Relaxed structures from a DFT study of interstitial O near the interface of amorphous Al2O3 on amorphous InGa3Zn2O8

They can include metastable forms and reference structures, such as a clean host or a free molecule. Learned potentials proposed many of the starting structures, and made any amorphous part.

A periodic cell (Al52Ga30In10O159Zn20, charge -2), relaxed in r2SCAN:
271
Lattice="11 0 0 0 11 0 0 0 25.3497" pbc="T T T"
Ga 8.339 3.891 0.222
O 7.844 9.352 0.227
O 0.248 9.89 0.267
In 2.478 3.89 0.429
Zn 7.556 0.307 0.7
Zn 3.562 0.697 0.672
O 5.676 7.183 0.841
Ga 5.522 5.213 0.936
Ga 9.56 9.065 0.933
Ga 3.333 7.321 1
O 3.663 5.471 1.123
O 5.744 3.166 1.185
O 8.916 5.447 1.177
O 1.452 7.719 1.192
In 10.944 6.164 1.253
O 8.958 2.81 1.601
O 2.948 2.294 1.691
Zn 10.909 2.832 1.719
O 3.262 10.12 1.716
O 0.333 0.945 1.757
Zn 1.407 9.765 1.887
O 8.979 10.536 2.122
O 6.279 0.342 2.174
O 0.758 4.444 2.338
O 9.866 7.785 2.349
Ga 6.049 2.089 2.6
O 3.892 7.825 2.729
O 6.011 5.459 2.772
Zn 8.307 6.404 2.805
O 7.267 7.994 3.131
Ga 10.27 0.342 3.189
Ga 5.615 7.273 3.153
Zn 8.697 3.7 3.261
Ga 3.833 9.858 3.431
Ga 2.834 2.013 3.48
In 7.295 10.011 3.48
O 0.398 9.826 3.622
O 4.666 2.53 3.857
O 7.303 2.455 3.906
Zn 4.813 4.573 3.936
O 0.989 6.708 3.861
Ga 10.753 8.057 3.967
O 2.855 0.336 4.13
Ga 1.277 4.802 4.086
O 10.056 1.876 4.256
O 8.748 5.241 4.32
Zn 2.849 7.106 4.32
O 5.414 9.772 4.358
O 1.757 2.937 4.601
O 3.121 5.178 4.648
O 8.751 10.681 4.87
O 5.123 7.202 5.035
O 2.964 8.9 5.01
Ga 8.365 1.532 5.17
Zn 1.631 10.328 5.175
Ga 5.543 2.442 5.543
O 5.965 4.249 5.625
O 10.116 8.009 5.66
O 0.57 4.725 5.844
Zn 10.759 2.914 5.9
Ga 4.644 8.823 5.922
O 6.697 1.092 6.007
In 7.88 4.989 6.263
O 8.8 2.881 6.442
Zn 4.889 5.898 6.368
In 2.486 3.855 6.547
O 4.098 2.415 6.707
Zn 10.847 6.36 6.658
In 9.248 9.591 6.698
O 0.693 10.264 6.797
O 4.598 10.425 6.936
O 7.22 9.175 7.209
Ga 6.374 10.789 7.314
O 1.014 2.502 7.478
O 9.27 5.781 7.502
O 6.408 6.09 7.578
O 1.405 7.089 7.572
O 3.737 5.095 7.682
O 4.308 8.039 7.728
O 9.058 0.32 7.936
Zn 1.526 0.642 7.858
Ga 0.947 8.772 7.965
Ga 4.532 1.901 8.414
In 8.155 2.217 8.436
O 6.225 1.166 8.597
O 10.18 8.958 8.617
Ga 3.951 9.766 8.63
Zn 3.031 6.705 8.691
In 6.317 7.819 8.811
O 3.259 0.694 8.858
O 7.239 4.038 8.891
Ga 5.556 4.835 8.857
O 2.173 9.459 9.109
Ga 0.459 2.77 9.326
Zn 8.959 5.158 9.286
O 9.719 3.252 9.458
O 4.619 3.301 9.593
O 5.59 9.698 9.561
O 0.43 0.867 9.669
O 1.726 4.049 9.745
Ga 9.774 10.913 9.661
O 4.957 6.272 9.874
O 7.906 7.364 10.11
Ga 9.627 7.995 10.154
O 10.293 6.315 10.294
O 8.335 0.999 10.366
Zn 2.219 0.11 10.502
Zn 6.465 0.24 10.46
Ga 3.196 3.411 10.736
O 2.44 6.932 10.695
O 9.944 9.621 11.069
In 0.918 5.455 11.18
O 2.489 1.869 11.379
O 3.216 9.837 11.533
In 9.106 2.541 11.658
Ga 4.293 6.426 11.655
O 10.893 3.626 11.833
Zn 7.715 6.261 11.828
O 5.562 0.954 11.947
O 3.493 4.7 12.003
Ga 2.29 8.359 11.986
O 8.048 4.376 12.08
O 5.942 7.048 12.238
O 9.997 0.986 12.786
Ga 10.549 10.109 12.821
O 0.662 8.279 12.864
Zn 4.484 10.512 12.858
Ga 2.013 1.426 13.081
O 3.477 7.432 13.078
O 0.75 5.562 13.275
Ga 6.06 1.867 13.411
O 1.188 10.769 13.4
O 8.279 7.248 13.494
O 5.817 3.658 13.582
Al 0.025 3.984 13.558
Ga 6.635 8.091 13.619
O 7.913 2.173 13.697
Al 7.69 4.029 13.805
Zn 3.985 4.148 13.773
O 6.239 9.922 13.807
O 3.414 0.672 13.954
O 1.191 2.743 14.019
Al 0.689 7.053 14.179
O 9.548 10.027 14.367
O 9.506 4.15 14.472
Ga 9.315 0.986 14.589
Al 3.648 7.448 14.9
O 7.271 5.346 14.953
Al 2.048 10.533 14.977
O 4.082 5.649 15.069
O 5.672 7.532 15.147
O 3.304 9.247 15.095
O 5.614 1.417 15.21
Al 8.69 6.52 15.248
O 10.328 7.262 15.218
O 1.993 6.775 15.298
Al 6.405 10.83 15.354
O 3.178 3.385 15.503
Al 9.915 8.943 15.735
Al 1.305 2.493 15.842
Al 5.707 5.738 15.756
O 8.009 0.327 15.927
O 10.414 1.979 15.856
Al 2.428 5.1 15.881
O 8.232 8.186 16.026
O 0.625 9.621 15.966
O 2.03 0.909 16.098
O 0.757 4.263 16.08
Al 4.708 2.678 16.175
Al 9.809 3.695 16.323
O 5.689 9.766 16.538
O 5.681 4.102 16.622
Al 6.602 8.185 16.731
Al 4.007 9.343 16.733
O 8.983 5.28 16.826
O 8.091 2.919 16.881
O 3.984 7.627 17.004
O 6.583 6.382 17.246
Al 7.341 4.495 17.251
Al 7.981 1.267 17.439
O 4.25 1.881 17.645
O 2.595 5.293 17.626
Al 1.081 9.627 17.695
O 2.879 10.192 17.664
O 1.518 2.547 17.825
Al 2.62 1 17.91
Al 2.834 6.969 18.149
O 10.297 3.503 18.208
O 1.407 7.978 18.235
O 10.224 9.134 18.203
O 6.55 0.657 18.315
Al 1.16 4.344 18.264
O 9.352 0.854 18.501
O 6.901 8.564 18.456
O 0.891 0.204 18.6
Al 10.914 1.836 18.562
O 0.144 5.76 18.623
Al 9.477 5.084 18.926
Al 7.281 6.844 18.913
O 7.546 4.784 19.036
Al 10.756 7.477 18.957
O 9.012 6.878 19.14
Al 5.121 1.57 19.186
Al 6.417 10.096 19.332
Al 9.479 10.276 19.358
O 3.387 0.944 19.699
O 4.786 9.361 19.683
O 3.484 6.813 19.774
O 1.901 4.243 20.049
O 5.963 2.932 20.113
O 6.006 6.458 20.102
O 7.969 10.087 20.241
O 0.474 1.892 20.279
Al 1.02 0.143 20.472
Al 6.209 4.713 20.47
O 5.731 0.489 20.615
Al 4.941 7.83 20.643
O 2.149 9.736 20.627
O 9.807 4.701 20.67
O 0.213 7.519 20.689
Al 3.817 10.487 20.675
Al 2.96 5.486 20.79
O 10.451 10.357 20.804
Al 1.344 3.034 21.226
Al 6.583 1.847 21.449
O 4.399 4.633 21.404
Al 0.066 5.836 21.492
Al 1.766 8.136 21.527
O 6.266 8.543 21.702
O 1.823 6.233 21.914
O 3.631 8.152 21.907
Al 7.634 9.543 21.892
O 8.27 2.332 21.969
O 7.222 4.874 22.017
Al 8.915 4.204 22.134
O 1.055 0.39 22.289
O 2.726 2.448 22.252
O 0.443 3.956 22.395
O 3.963 10.909 22.5
Al 10.666 10.172 22.592
Al 4.162 3.406 22.656
O 9.133 9.047 22.726
O 5.658 2.47 22.838
O 9.834 6.03 22.768
O 7.14 0.062 22.873
Al 2.53 0.821 23.04
O 0.852 8.816 23.045
Al 8.46 1.323 23.443
Al 6.62 5.757 23.437
Al 9.291 7.465 23.545
Al 4.258 7.902 23.498
Al 5.42 10.773 23.54
O 5.048 6.381 23.57
O 9.976 0.471 23.883
O 9.28 3.776 23.939
Al 0.047 3.967 24.067
O 7.627 7.091 24.051
O 5.407 9.128 24.209
O 4.059 3.483 24.425
O 2.915 8.014 24.646
O 2.116 0.571 24.703
Al 5.723 2.586 24.752
O 6.673 4.562 24.82
Al 1.081 8.384 24.78
O 5.132 0.862 24.896
O 7.548 1.902 24.86
O 0.936 5.161 25.004
O 10.296 7.688 25
O 0.508 2.598 25.097
Al 6.631 8.172 25.084
Al 0.399 0.752 25.221

A periodic cell (Al52Ga30In10O159Zn20), relaxed in r2SCAN:
271
Lattice="11 0 0 0 11 0 0 0 25.3497" pbc="T T T"
Ga 8.352 3.905 0.234
O 7.857 9.376 0.229
O 0.272 9.904 0.284
In 2.5 3.901 0.44
Zn 7.557 0.328 0.718
Zn 3.594 0.676 0.682
O 5.602 7.196 0.749
Ga 9.575 9.087 0.931
Ga 5.53 5.233 0.961
Ga 3.42 7.34 1.005
O 5.78 3.188 1.21
O 3.673 5.468 1.161
O 8.939 5.459 1.168
O 1.499 7.725 1.2
In 10.971 6.186 1.255
O 8.964 2.817 1.615
O 2.982 2.287 1.678
Zn 10.91 2.862 1.7
O 3.286 10.097 1.722
O 0.351 0.982 1.764
Zn 1.433 9.708 1.9
O 8.976 10.551 2.14
O 6.266 0.345 2.186
O 0.779 4.454 2.326
O 9.857 7.794 2.331
Ga 6.034 2.09 2.62
O 6.001 5.501 2.798
Zn 8.294 6.401 2.777
O 3.914 7.816 2.781
O 7.25 7.993 3.111
Ga 10.282 0.37 3.164
Zn 8.681 3.677 3.277
Ga 5.61 7.281 3.315
Ga 3.843 9.851 3.444
Ga 2.819 2.003 3.457
In 7.282 10.008 3.478
O 0.376 9.828 3.602
O 7.274 2.446 3.945
O 4.643 2.533 3.866
Zn 4.77 4.568 3.903
O 0.943 6.707 3.869
Ga 10.71 8.067 3.959
O 2.861 0.334 4.126
Ga 1.261 4.801 4.078
O 10.012 1.858 4.277
O 8.719 5.235 4.312
Zn 2.788 7.125 4.327
O 5.409 9.759 4.396
O 1.751 2.936 4.582
O 3.103 5.199 4.673
O 8.67 10.677 4.926
O 2.939 8.905 5.037
O 5.143 7.211 5.149
Zn 1.6 10.346 5.132
Ga 8.318 1.52 5.208
Ga 5.495 2.444 5.56
O 5.906 4.255 5.617
O 10.04 7.995 5.636
O 0.526 4.691 5.828
Zn 10.714 2.897 5.864
Ga 4.606 8.839 5.968
O 6.658 1.134 6.105
In 7.816 4.979 6.22
Zn 4.804 5.849 6.401
O 8.765 2.855 6.502
In 2.452 3.848 6.524
Zn 10.763 6.328 6.589
O 4.06 2.422 6.738
In 9.149 9.575 6.696
O 0.573 10.282 6.704
O 4.534 10.434 6.989
O 7.111 9.165 7.205
O 0.974 2.446 7.438
Ga 6.31 10.799 7.369
O 9.205 5.737 7.485
O 1.368 7.038 7.458
O 6.32 6.006 7.636
O 3.655 5.072 7.742
Zn 1.513 0.57 7.786
O 4.22 8.034 7.779
Ga 0.888 8.727 7.777
O 8.904 0.251 8.082
Ga 4.461 1.909 8.452
In 8.059 2.197 8.485
O 10.143 8.821 8.46
O 6.143 1.147 8.694
Zn 2.905 6.683 8.71
Ga 3.869 9.773 8.676
In 6.192 7.814 8.756
O 3.165 0.728 8.897
Ga 5.462 4.82 8.928
O 2.041 9.521 8.926
O 7.147 3.988 9.046
Ga 0.404 2.737 9.207
Zn 8.811 5.101 9.239
O 9.682 3.215 9.526
O 5.502 9.68 9.615
O 0.291 0.873 9.716
O 4.529 3.285 9.664
O 1.638 3.959 9.827
Ga 9.626 10.935 9.793
Ga 9.519 7.892 9.9
O 4.857 6.28 9.952
O 7.791 7.323 9.963
Zn 1.961 0.062 10.399
O 10.073 6.217 10.373
Zn 6.337 0.192 10.546
O 8.239 1.004 10.557
O 2.123 6.928 10.616
Ga 3.109 3.352 10.824
O 9.796 9.461 10.972
In 0.768 5.409 11.202
O 3.044 9.826 11.349
O 2.502 1.759 11.528
In 9.214 2.593 11.659
Zn 7.898 6.262 11.668
Ga 4.458 6.324 11.763
Ga 2.233 8.304 11.877
O 5.392 0.955 12.055
O 0.018 3.574 12.065
O 8.201 4.423 12.104
O 3.559 4.649 12.068
O 6.123 6.792 12.394
Zn 3.726 0.173 12.605
O 10.361 1.052 12.779
Ga 1.124 1.568 12.796
Ga 9.864 9.074 12.814
O 3.537 7.478 12.946
O 8.581 7.73 12.951
O 0.66 8.352 12.969
Ga 6.31 1.862 13.301
O 0.688 5.684 13.312
O 1.993 0.079 13.519
Ga 6.803 8.098 13.514
O 8.137 2.113 13.579
O 6.016 3.635 13.661
O 6.721 9.897 13.697
Al 0.148 4.104 13.837
Zn 4.11 4.069 13.808
Al 7.84 4.109 13.807
O 1.369 2.833 14.051
Al 0.712 7.119 14.276
O 9.726 10.011 14.383
Ga 9.538 0.946 14.546
O 9.527 4.088 14.577
O 7.476 5.613 14.781
Al 3.77 7.525 14.771
O 4.598 1.461 14.955
O 4.18 5.711 14.992
O 6.072 1.274 15.111
O 5.754 7.592 15.066
O 3.399 9.326 15.077
Al 2.034 10.512 15.159
O 2.106 6.896 15.278
O 10.341 7.321 15.337
Al 6.762 10.605 15.26
O 3.177 3.545 15.599
Al 5.851 5.778 15.609
Al 8.784 6.502 15.693
Al 1.462 2.567 15.838
O 10.563 1.956 15.856
O 0.764 4.356 15.894
Al 2.478 5.218 15.868
Al 9.942 9.038 15.938
O 8.251 0.271 15.957
O 0.685 9.693 16.033
O 2.241 0.994 16.087
O 8.239 8.225 16.057
Al 4.643 2.79 16.232
Al 9.852 3.619 16.368
O 5.806 4.119 16.47
O 5.809 9.792 16.465
Al 4.124 9.408 16.706
Al 6.558 8.164 16.754
O 8.14 2.878 16.916
O 9.009 5.212 16.922
O 4.153 7.701 17.054
O 6.69 6.353 17.18
Al 7.347 4.421 17.349
Al 8.044 1.219 17.462
O 2.623 5.373 17.615
O 2.957 10.228 17.626
O 4.351 1.983 17.714
O 1.599 2.623 17.799
Al 1.192 9.656 17.761
Al 2.725 1.052 17.937
O 10.252 9.149 18.106
O 10.365 3.503 18.201
Al 2.953 7.035 18.163
O 1.475 7.996 18.238
O 6.608 0.624 18.318
Al 1.267 4.386 18.359
O 9.435 0.859 18.508
O 6.903 8.535 18.463
O 0.979 0.248 18.587
Al 10.989 1.851 18.56
O 0.184 5.764 18.592
Al 7.317 6.837 18.936
Al 9.53 5.08 18.954
Al 10.82 7.469 18.956
O 7.578 4.787 19.076
O 9.06 6.888 19.088
Al 5.211 1.567 19.231
Al 6.458 10.075 19.375
Al 9.534 10.28 19.35
O 3.461 0.945 19.695
O 4.806 9.37 19.666
O 3.539 6.826 19.795
O 6.04 2.925 20.143
O 1.958 4.277 20.082
O 6.036 6.45 20.103
O 8.038 10.079 20.224
O 0.55 1.925 20.267
Al 1.073 0.175 20.484
Al 6.221 4.71 20.534
O 5.803 0.477 20.627
O 2.177 9.753 20.596
O 9.858 4.722 20.68
O 0.26 7.52 20.679
Al 4.99 7.847 20.651
Al 3.854 10.478 20.691
Al 3.018 5.521 20.836
O 10.52 10.352 20.778
Al 1.386 3.057 21.26
O 4.443 4.618 21.401
Al 6.651 1.83 21.493
Al 0.113 5.852 21.539
Al 1.804 8.167 21.541
O 6.33 8.586 21.637
O 1.871 6.272 21.94
O 3.67 8.218 21.898
Al 7.688 9.579 21.894
O 8.331 2.357 21.981
O 7.261 4.891 22.039
Al 8.95 4.227 22.153
O 1.094 0.417 22.282
O 2.762 2.467 22.267
O 0.483 3.999 22.407
O 3.998 10.943 22.494
Al 10.707 10.193 22.597
Al 4.205 3.41 22.678
O 9.178 9.069 22.725
O 9.848 6.05 22.773
O 7.184 0.11 22.856
O 5.698 2.474 22.854
O 0.894 8.843 23.045
Al 2.564 0.838 23.055
Al 8.521 1.368 23.469
Al 6.643 5.778 23.454
O 5.066 6.396 23.453
Al 4.28 7.92 23.497
Al 5.457 10.809 23.537
Al 9.31 7.487 23.559
O 10.023 0.487 23.884
O 9.312 3.78 23.952
Al 0.077 3.98 24.084
O 7.643 7.12 24.058
O 5.445 9.152 24.166
O 4.094 3.498 24.439
O 2.947 8.023 24.646
O 2.148 0.565 24.709
Al 5.751 2.605 24.776
O 6.684 4.587 24.835
Al 1.119 8.396 24.789
O 5.167 0.874 24.91
O 7.577 1.924 24.874
O 0.961 5.179 25.008
O 10.33 7.709 24.998
O 0.549 2.606 25.095
Al 6.64 8.203 25.084
Al 0.438 0.76 25.24

A periodic cell (Al52Ga30In10O159Zn20), relaxed in r2SCAN:
271
Lattice="11 0 0 0 11 0 0 0 25.3497" pbc="T T T"
Ga 8.358 3.899 0.229
O 7.86 9.371 0.237
O 0.284 9.898 0.282
In 2.506 3.898 0.432
Zn 7.56 0.33 0.718
Zn 3.607 0.68 0.692
O 5.606 7.184 0.749
Ga 9.582 9.086 0.932
Ga 5.535 5.227 0.968
Ga 3.427 7.331 1.011
O 5.779 3.19 1.214
O 3.676 5.46 1.169
O 8.936 5.456 1.167
O 1.504 7.717 1.205
In 10.97 6.181 1.254
O 8.97 2.816 1.616
O 2.985 2.294 1.684
Zn 10.916 2.867 1.693
O 3.292 10.1 1.73
O 0.355 0.986 1.76
Zn 1.441 9.701 1.9
O 8.98 10.55 2.141
O 6.269 0.347 2.187
O 0.774 4.458 2.333
O 9.858 7.792 2.333
Ga 6.031 2.091 2.623
O 6 5.5 2.809
Zn 8.294 6.404 2.772
O 3.917 7.815 2.787
O 7.247 7.993 3.116
Ga 10.288 0.374 3.158
Zn 8.682 3.677 3.274
Ga 5.609 7.279 3.327
Ga 2.816 2.008 3.463
Ga 3.844 9.856 3.454
In 7.281 10.008 3.476
O 0.379 9.829 3.6
O 7.272 2.447 3.948
O 4.643 2.532 3.874
Zn 4.761 4.566 3.905
O 0.945 6.712 3.885
Ga 10.709 8.07 3.961
O 2.857 0.34 4.131
Ga 1.26 4.806 4.086
O 10.014 1.852 4.28
O 8.721 5.238 4.306
Zn 2.79 7.132 4.338
O 5.41 9.775 4.407
O 1.749 2.941 4.589
O 3.102 5.204 4.682
O 8.656 10.679 4.931
O 2.942 8.913 5.046
Zn 1.595 10.351 5.136
Ga 8.316 1.522 5.208
O 5.143 7.224 5.162
Ga 5.494 2.448 5.569
O 5.906 4.259 5.621
O 10.032 8 5.635
O 0.524 4.692 5.838
Zn 10.721 2.89 5.865
Ga 4.608 8.855 5.98
O 6.664 1.153 6.138
In 7.818 4.987 6.21
Zn 4.808 5.85 6.401
O 8.767 2.866 6.491
In 2.444 3.853 6.541
Zn 10.758 6.334 6.588
O 4.056 2.431 6.746
In 9.137 9.578 6.695
O 0.562 10.293 6.703
O 4.529 10.449 7.006
O 7.101 9.17 7.214
Ga 6.306 10.806 7.398
O 0.966 2.44 7.45
O 9.198 5.746 7.483
O 1.361 7.053 7.457
O 6.32 6.013 7.642
O 3.653 5.086 7.745
Zn 1.513 0.567 7.805
O 4.218 8.051 7.796
Ga 0.878 8.741 7.777
O 8.898 0.258 8.082
Ga 4.455 1.918 8.46
In 8.041 2.202 8.457
O 10.133 8.833 8.46
O 6.134 1.158 8.717
Zn 2.908 6.705 8.695
Ga 3.865 9.789 8.696
In 6.191 7.823 8.771
O 3.161 0.746 8.928
Ga 5.462 4.83 8.931
O 2.028 9.554 8.916
O 7.139 3.989 9.066
Ga 0.386 2.737 9.221
Zn 8.792 5.111 9.236
O 9.653 3.205 9.505
O 5.504 9.7 9.624
O 0.281 0.879 9.748
O 4.529 3.299 9.666
O 1.647 3.964 9.792
Ga 9.616 10.934 9.792
Ga 9.517 7.898 9.899
O 4.866 6.289 9.96
O 7.793 7.325 9.972
Zn 1.952 0.061 10.426
O 10.07 6.218 10.354
Zn 6.29 0.221 10.595
O 8.21 0.978 10.561
O 2.1 6.975 10.583
Ga 3.11 3.366 10.818
O 9.83 9.462 10.973
In 0.788 5.433 11.13
O 3.067 9.819 11.347
O 2.486 1.794 11.551
In 9.125 2.581 11.629
Zn 7.898 6.299 11.712
Ga 4.494 6.335 11.771
O 0.004 3.529 11.929
Ga 2.244 8.303 11.89
O 5.33 0.996 12.102
O 8.252 4.457 12.142
O 3.529 4.681 12.055
O 6.134 6.873 12.397
Zn 3.661 0.198 12.626
O 10.293 1.131 12.807
Ga 1.062 1.637 12.769
Ga 9.884 9.082 12.814
O 3.527 7.438 12.947
O 8.562 7.789 12.957
O 0.684 8.352 13.018
O 0.564 5.682 13.245
O 1.816 0.035 13.372
Ga 6.231 1.864 13.407
Ga 6.795 8.197 13.543
O 8.073 2.139 13.607
O 5.977 3.683 13.597
Al 0.025 4.085 13.632
Zn 4.084 4.096 13.794
Al 7.826 4.085 13.821
O 6.696 10 13.754
O 1.292 2.934 14.042
Al 0.686 7.062 14.281
O 9.738 10.026 14.373
Ga 9.504 0.954 14.564
O 9.561 4.045 14.598
O 7.5 5.59 14.784
Al 3.76 7.479 14.781
O 4.203 5.69 15.021
O 5.75 7.584 15.049
O 3.293 9.258 14.989
Al 1.906 10.374 14.963
O 5.912 1.41 15.185
O 2.096 6.79 15.242
O 3.692 0.978 15.305
O 10.326 7.312 15.35
Al 6.658 10.801 15.295
O 3.253 3.462 15.561
Al 5.876 5.716 15.611
Al 8.765 6.496 15.736
O 2.267 0.967 15.795
Al 1.47 2.618 15.815
O 10.619 1.924 15.872
Al 2.582 5.165 15.906
Al 9.89 9.039 15.926
O 8.256 0.26 15.97
O 0.643 9.716 16.027
Al 4.739 2.503 16.117
O 8.22 8.212 16.062
O 0.868 4.33 16.172
Al 9.881 3.587 16.394
O 5.828 4.032 16.436
O 5.772 9.824 16.432
Al 4.075 9.501 16.583
Al 6.506 8.185 16.715
O 8.195 2.843 16.94
O 9.014 5.175 16.93
O 4.118 7.783 16.988
O 6.675 6.343 17.16
Al 7.337 4.356 17.347
Al 8.079 1.192 17.481
O 2.714 5.387 17.639
O 2.931 10.316 17.552
O 4.36 1.94 17.733
Al 1.187 9.666 17.744
O 1.643 2.49 17.761
Al 2.775 1.054 18.113
Al 2.985 7.069 18.143
O 10.258 9.144 18.108
O 10.413 3.477 18.22
Al 1.249 4.39 18.212
O 1.494 8.013 18.217
O 6.632 0.609 18.316
O 6.873 8.533 18.43
O 9.459 0.834 18.532
O 0.991 0.214 18.632
Al 0.013 1.821 18.577
O 0.186 5.773 18.561
Al 9.535 5.083 18.936
Al 7.309 6.835 18.897
Al 10.826 7.469 18.933
O 7.576 4.774 19.062
O 9.055 6.888 19.055
Al 5.258 1.557 19.242
Al 6.462 10.06 19.367
Al 9.542 10.252 19.37
O 4.812 9.372 19.688
O 3.5 0.935 19.776
O 3.558 6.852 19.782
O 1.95 4.258 20.007
O 6.064 2.921 20.144
O 6.052 6.453 20.094
O 8.04 10.025 20.22
O 0.572 1.9 20.282
Al 1.06 0.151 20.526
Al 6.236 4.712 20.519
O 5.854 0.473 20.634
O 2.178 9.742 20.61
O 9.853 4.729 20.664
O 0.257 7.524 20.66
Al 4.999 7.837 20.659
Al 3.859 10.438 20.744
Al 3.015 5.499 20.758
O 10.508 10.343 20.811
Al 1.397 3.078 21.228
O 4.44 4.613 21.365
Al 6.667 1.836 21.501
Al 0.112 5.853 21.511
Al 1.807 8.149 21.534
O 6.325 8.572 21.667
O 1.882 6.253 21.885
O 3.674 8.232 21.904
Al 7.686 9.566 21.903
O 8.346 2.352 21.99
O 7.267 4.887 22.035
Al 8.961 4.231 22.148
O 1.101 0.388 22.316
O 2.758 2.476 22.259
O 0.482 4 22.387
O 4.01 10.95 22.518
Al 10.705 10.171 22.625
Al 4.207 3.421 22.662
O 9.174 9.059 22.742
O 9.861 6.05 22.762
O 7.197 0.099 22.875
O 5.702 2.483 22.851
O 0.892 8.809 23.047
Al 2.571 0.854 23.065
O 5.068 6.387 23.443
Al 8.528 1.359 23.475
Al 6.646 5.77 23.451
Al 4.289 7.916 23.498
Al 9.315 7.475 23.564
Al 5.47 10.806 23.556
O 10.026 0.478 23.901
O 9.321 3.793 23.95
Al 0.088 3.985 24.069
O 7.648 7.107 24.066
O 5.448 9.148 24.183
O 4.094 3.5 24.428
O 2.163 0.58 24.721
O 2.954 8.01 24.65
Al 5.756 2.616 24.771
O 6.684 4.577 24.832
Al 1.126 8.38 24.792
O 5.182 0.881 24.92
O 7.587 1.93 24.876
O 0.969 5.181 25.003
O 10.333 7.701 25.005
O 0.554 2.611 25.087
Al 6.647 8.194 25.09
Al 0.448 0.76 25.24
